We ran DFT-r2SCAN on interstitial H in Rh5Cu [P4/mmm] and found that its change of the cell's net moment with one H atom added is 0.00 μB.
When a H interstitial defect in CoNiBe2 [Fm-3m, No. 225] is calculated with DFT-r2SCAN, the change of the cell's net moment with one H atom added is 0.00 μB.